We ran PBEsol+D3 on SrBa$_3$O$_8$ (Immm) (remark: doubtful: it includes the strain energy of another functional's geometry) and found that its BaO$_2$–SrO$_2$ mixing energy (I4/mmm endmembers as reference) is 13.53 meV/atom.